HSE06@PBE run on potassium palladium(II) chloride (K2PdCl4) (P4/mmm) finished: calculated E_LUMO − E_HOMO = 2.988 eV
hybrid DFT (HSE06) run on TiGe3Si2N8 (Pm), C substituting for N (site 2 of 8), 1 in 24 finished: calculated E_LUMO − E_HOMO = 1.974 eV, total spin magnetic moment of the cell = 1 Bohr magnetons, largest atomic spin magnetic moment = 0.376 Bohr magnetons
DFT (r2SCAN) run on PdSeS (P212121), N substituting for S, 25% N finished: calculated E_LUMO − E_HOMO = 0.000 eV
GFN1-xTB (tight binding) run on ordered Ge0.875Si0.125 (Amm2), neutral Ge vacancy defect (VGe) (site 1 of 5), periodic cell with 32 atoms finished: calculated E_LUMO − E_HOMO = 0.000 eV
DFT (PBEsol) run on ordered In0.5Ga0.5N (P-4m2), Sn incorporated on the Ga sublattice (SnGa), on 1 of 8 sublattice sites finished: calculated E_LUMO − E_HOMO = 0.000 eV
PBE+D3(BJ) run on hafnium(IV) selenide (HfSe2) (P-3m1), Zr incorporated on the Hf sublattice (ZrHf), 1-in-9 doping, with -1.5% equibiaxial strain parallel to (0001) finished: calculated E_LUMO − E_HOMO = 0.030 eV
DFT (r2SCAN) run on SnSi5Ge6 (P3m1), B incorporated on the Si sublattice (BSi) (site 3 of 5), on 1 of 15 sublattice sites finished: calculated E_LUMO − E_HOMO = 0.000 eV
revTPSS run on B2NP (P3m1), neutral B vacancy (3-fold site), 36-atom cell finished: calculated E_LUMO − E_HOMO = 0.000 eV
DFT (PBE) run on WMoP2Cl2 (P3m1), neutral P vacancy defect (VP) (next to 3 W), periodic cell with 24 atoms finished: calculated E_LUMO − E_HOMO = 0.000 eV
DFT (PBEsol) run on ordered Sn0.125Si0.375Ge0.5 (Amm2), Sb incorporated on the Ge sublattice (SbGe) (next to 2 Si and 2 Sn), 6.25% Sb doping, +2.4% biaxial strain in the (001) plane finished: calculated E_LUMO − E_HOMO = 0.000 eV
DFT-LDA run on Ga3AlN2P2 (P3m1), Pb incorporated on the Al sublattice (PbAl), on 1 of 4 sublattice sites finished: calculated E_LUMO − E_HOMO = 0.000 eV
DFT-LDA run on lithium zinc phosphide (LiZnP) (F-43m), neutral P-on-Zn antisite (PZn), periodic cell with 24 atoms finished: calculated E_LUMO − E_HOMO = 0.000 eV